Computed values

At the PBEsol level, GeNbO₄ in Cmmm, orthorhombic (ε_biax = +2% in the (001) plane, all other strains zero) shows a density of states N(E) averaged over approximately E_F ± 0.2 eV of 0.272 states/eV per atom, an energy difference ΔE with respect to the unstrained lattice of 13.00 meV per atom and a mean biaxial stress (tension positive) of 9.868 GPa.
According to LDA, C₂Ge₂Pb in C2/m, monoclinic (remark: doubtful: the k-mesh, or the interpolation on it, may be too coarse) has a density of states N(E) averaged over approximately E_F ± 0.2 eV of 0.316 states/eV per atom.
According to HSE06, OV₆ in P3̄1m, trigonal has a density of states N(E) averaged over approximately E_F ± 0.2 eV of 0.931 states/eV per atom.
At the OFR2 level, AsBiSb₂Sn₂Zn₂ in P1, triclinic (+2.4% uniaxial strain parallel to [001]) shows a density of states N(E) averaged over approximately E_F ± 0.2 eV of 0.032 states/eV per atom.
At the LDA level, CoCu₄Nb in F4̄3m, cubic (remark: doubtful: the average over energy may be far from the value at the Fermi level itself, and can even change the other way) shows a density of states N(E) averaged over approximately E_F ± 0.2 eV of 0.404 states/eV per atom.
At the TPSS level, FeNiP in P6̄2m, hexagonal shows a density of states N(E) averaged over approximately E_F ± 0.2 eV of 0.571 states/eV per atom, a near-E_F spin polarization of -64.91 % and a max. atomic spin moment m_s of 1.372 μB.
According to r²SCAN, Mg₅Zn in Amm2, orthorhombic (ε_biax = +3% in the (100) plane, all other strains zero) has a density of states N(E) averaged over approximately E_F ± 0.2 eV of 0.329 states/eV per atom, an energy difference ΔE with respect to the unstrained lattice of 11.87 meV per atom and a mean biaxial stress (tension positive) of 2.782 GPa.
At the PBEsol+SOC level, Br₆K₂Ta in Fm3̄m, cubic (+2.4% strain along [110], no Poisson relaxation) shows a density of states N(E) averaged over approximately E_F ± 0.2 eV of 0.847 states/eV per atom.
At the r²SCAN level, ordered Zr₁.₅Ti₁.₅Ir in R32, rhombohedral shows a density of states N(E) averaged over approximately E_F ± 0.2 eV of 1.157 states/eV per atom.
At the r²SCAN level, ordered GeZnS₀.₅Te₁.₅ in P4/mmm, tetragonal shows a density of states N(E) averaged over approximately E_F ± 0.2 eV of 0.185 states/eV per atom.
According to BEEF-vdW, Au4InSb3 in Cmmm (-1.5% biaxial strain in the (010) plane) has a density of states N(E) averaged over approximately E_F ± 0.2 eV of 0.505 states/eV per atom, an energy difference ΔE with respect to the unstrained lattice of 4.425 meV per atom and a mean biaxial stress (tension positive) of -2.148 GPa.
At the HSE06 level, CrSe₂Te₄W₂ in P3m1, trigonal shows a density of states N(E) averaged over approximately E_F ± 0.2 eV of 0.265 states/eV per atom, a near-E_F spin polarization of 40.56 % and a max. atomic spin moment m_s of 3.125 μB.